Simulation summary

compound  symmetry  system  theory  remark  result
ordered CuTe0.5S0.5  Cmc2_1, no. 36  using the Ag2TeS cell parameters  PBEsol  doubtful: a control may not isolate what it is meant to, or may not be quite as described  DOS near E_F (about ±0.2 eV) 0.250 states/eV per atom
CoCr3  Pm-3n, no. 223  -  PBEsol  -  DOS near E_F (about ±0.2 eV) 1.359 states/eV per atom; spin polarization near E_F -13.19 %; maximum spin magnetic moment on a single atom 0.727 μ_B
CuZnGa2  Cmcm  -  MS0  -  DOS near E_F (about ±0.2 eV) 0.243 states/eV per atom
Ga2La  P6/mmm, no. 191  uniaxial strain ε = -2% along [1-100]  MS2  -  DOS near E_F (about ±0.2 eV) 0.544 states/eV per atom; avg. Fermi velocity v_F 4.792 10⁵ m/s; energy relative to the unstrained structure 4.700 meV atom⁻¹; σ_uniaxial (tensile > 0) -3.068 GPa